DFT results

transition-state theory on rev-vdW-DF2//r2SCAN+rVV10 predicts that the reaction HfCp(NMe2)3 → C11H22HfN3* + H* (by C-H scission; HfCp(NMe2)3 = (cyclopentadienyl)tris(dimethylamido)hafnium) at a full inhibitor layer of pyrrole (bound by pyrrole → C4H4N* + ½ H2; 4.0 per nm²) on bare Cu(111) (1.48 nm² cell, gas at 10 Pa) (remark: not checked against measurements; an unconfirmed saddle; the inhibitors move aside, over an unknown barrier; with estimated vibrations) has an activation energy of the reaction from the adsorbed state, from the local Arrhenius slope at 250 °C of 0.97 eV, a lg(k/s⁻¹) for the reaction starting from the adsorbed state, 250 °C of 3.4 and a log10 of the reaction probability at 250 °C of -8.8.